DFT results

Q: What does rev-vdW-DF2 give for the ZrSe<sub>2</sub>(1L)/In<sub>2</sub>S<sub>3</sub>(1L) stack (polar In<sub>2</sub>S<sub>3</sub>, α-In<sub>2</sub>Se<sub>3</sub> prototype) (1×1 on 1×1 cells, the polar layer strained to fit, as the polar layer's dipole switches from away from ZrSe2 to toward it) (remark: not checked against measurements; rough, as the gap is nearly or fully closed; sensitive to the choice of valence shells)?
A: The change in energy is 0.90 meV/Å².

Task: estimate the optB86b-vdW result for the SnS<sub>2</sub>(1L)/Al<sub>2</sub>Se<sub>3</sub>(1L) stack (polar Al<sub>2</sub>Se<sub>3</sub>, α-In<sub>2</sub>Se<sub>3</sub> prototype) (1×1 on 1×1 cells, the polar layer strained to fit, as the polar layer's dipole switches from away from SnS2 to toward it) (remark: not checked against measurements; rough, as the gap is nearly or fully closed; sensitive to the choice of valence shells).
Answer: change in energy -0.94 meV/Å²

Q: What does rev-vdW-DF2 give for the SnSe<sub>2</sub>(1L)/Al<sub>2</sub>Se<sub>3</sub>(1L) stack (polar Al<sub>2</sub>Se<sub>3</sub>, α-In<sub>2</sub>Se<sub>3</sub> prototype) (1×1 on 1×1 cells, the polar layer strained to fit, as the polar layer's dipole switches from away from SnSe2 to toward it) (remark: not checked against measurements; rough, as the gap is nearly or fully closed; sensitive to the choice of valence shells)?
A: The change in energy is 0.53 meV/Å².